Calculations on C8H22Br2Si3 [C2/c] with r2SCAN+rVV10 yield a mean Bader atomic volume of silicon of 10.0 Å^3, a mean Bader atomic volume of carbon of 13.8 Å^3, a mean Bader atomic volume of hydrogen of 7.1 Å^3 and a mean Bader atomic volume of bromine of 38.1 Å^3. With r2SCAN+rVV10, we obtain for Y5PtBi2 [Pnma] a mean Bader atomic volume of yttrium of 19.2 Å^3, a mean Bader atomic volume of platinum of 41.1 Å^3 and a mean Bader atomic volume of bismuth of 43.5 Å^3. With r2SCAN+rVV10, we obtain for Ba2InSbO [P21/m] a mean Bader atomic volume of barium of 29.9 Å^3, a mean Bader atomic volume of indium of 33.1 Å^3, a mean Bader atomic volume of antimony of 48.6 Å^3 and a mean Bader atomic volume of oxygen of 18.0 Å^3. With r2SCAN, we obtain for Y12Ni6Pt [Im-3] a mean Bader atomic volume of yttrium of 19.5 Å^3, a mean Bader atomic volume of nickel of 25.1 Å^3 and a mean Bader atomic volume of platinum of 44.0 Å^3.